According to r2SCAN + SOC, Mn2ZrF8 (space group C2/m) has a magnetic anisotropy constant K of 0.097 MJ/m³ and a MAE of 0.044 meV per magnetic atom.
According to DFT (r2SCAN), ordered Ag3Ga0.25Al0.75 (space group P4/mmm) has a R(450 nm) of 68 %, a R(550 nm) of 78 %, a R(633 nm) of 81 % and a R(650 nm) of 81 %.
At the DFT (r2SCAN) level, Zr6Zn5In (space group Immm) shows a plasma frequency ω_p of 2.45 eV, a v_F,rms of 2.83 ×10⁵ m/s, a λ × ρ_0 of 25.9 ×10⁻¹⁶ Ω m², a minimum plasma energy ħω_p of 2.06 eV, an ω_p,max of 2.72 eV and a resistivity–mean free path product along the best axis of 21.3 ×10⁻¹⁶ Ω m².
According to DFT (r2SCAN), LaY3Ru (space group Cm) has a stiffness coefficient c11 of 59.9 GPa, a stiffness coefficient c12 of 30.3 GPa, a stiffness coefficient c13 of 24.0 GPa, a stiffness coefficient c22 of 81.1 GPa, a stiffness coefficient c23 of 46.5 GPa and a stiffness coefficient c33 of 49.6 GPa.
At the hybrid DFT (HSE06) level, LiTlInF6 (space group P312) shows a theoretical direct gap E_g^dir of 1.50 eV.
According to DFT (r2SCAN), Ba2Ga7Al (space group P-4m2) has a worst-axis resistivity scaling figure of merit ρ_0 × λ of 55.7 ×10⁻¹⁶ Ω m².
According to DFT (r2SCAN), Y2C2Te (space group C2/c) has a worst-axis resistivity scaling figure of merit ρ_0 × λ of 140 ×10⁻¹⁶ Ω m².
At the r2SCAN+rVV10 level, chalcopyrite CdSnAs2 shows a mean atoms-in-molecules (AIM) charge on Cd of 0.56 e, a mean atoms-in-molecules (AIM) charge on Sn of 0.84 e and a mean atoms-in-molecules (AIM) charge on As of -0.70 e.